RPBE predicts that a neutral Mo vacancy in HfMoN2 (P-6m2) (32-atom cell, from the pure elements) (remark: doubtful: it includes the strain energy of another functional's geometry) has an E$_{form}$ of -0.54 eV. PBE+rVV10L gives AuCuSn$_8$ (C222) (remark: doubtful) an electronic density of states near the Fermi level (within about 0.2 eV) of 0.482 states/eV per atom. EAM (force field) predicts that AgAl$_6$ (C2/m) has a Voigt–Reuss–Hill shear modulus of 26.17 GPa and a Hill Young's modulus E$_H$ of 71.46 GPa. GGA-PBE gives O$_{N}$ (site 2 of 6) in GaAl$_5$N$_6$ (Cm) (1 of 18 replaced) a cell parameter a of 11.59 Å, a b-axis lattice constant of 3.144 Å, a lattice parameter c of 7.438 Å, an avg. dopant–NN distance (4 neighbors) of 1.999 Å and a per-atom volume change ΔV/V$_0$ of 1.029 %.